Task: estimate the WC result for a sheet of Ge2TeSe (remark: doubtful: it includes the strain energy of another functional's geometry).
Answer: energy of mixing from GeSe and GeTe as such sheets 10.23 meV/atom